BiFeO3 in Cc, (010) surface | r²SCAN+U | surface energy: 0.73 J/m²
PbYBiZrO6 in R3, (02-21)-oriented surface | r²SCAN+rVV10 | surface energy: 1.11 J/m²
Bi2SiO5 in Cmc21, (010)-oriented surface | DFT (r2SCAN) | surface energy: 0.69 J/m²
Rb3Ge2Br7 in P21/c, (111)-oriented surface | r²SCAN+rVV10 | surface energy: 0.24 J/m²
HfCu4Si2 in P42/mnm, (110)-oriented surface | DFT (r2SCAN) | surface energy: 1.83 J/m²
CaSnTe2 in C2/c, (111) surface | r²SCAN+rVV10 | surface energy: 0.44 J/m²
CdSe in Pa-3, (100)-oriented surface | DFT (r2SCAN) | surface energy: 0.32 J/m²
Zn2SiS2 in Imm2, (010)-oriented surface | DFT (r2SCAN) | surface energy: 0.46 J/m²
LiMg2Sc2AsS4 in C2/m, (001)-oriented surface | r²SCAN+rVV10 | surface energy: 0.78 J/m²
Sr3Ta2O8 in I41/a, (101)-oriented surface | DFT (r2SCAN) | surface energy: 0.72 J/m²
Fe4Ni3 in P-1, (013)-oriented surface | DFT (r2SCAN) | surface energy: 2.30 J/m²
Al4TeS8 in F-43m, (210)-oriented surface | DFT (r2SCAN) | surface energy: 0.13 J/m²
Bi3AlO6 in Cmc21, (110)-oriented surface | DFT (r2SCAN) | surface energy: 0.36 J/m²
LuYNiRh in F-43m, (211) surface, no spin | DFT (r2SCAN) | surface energy: 1.47 J/m²
HgIn6Te4 in P-1, (110)-oriented surface | r²SCAN+rVV10 | surface energy: 0.40 J/m²
Zn3BeAl8O16 in P63mc, (0001) surface | DFT (r2SCAN) (remark: may be polar) | surface energy: 2.06 J/m²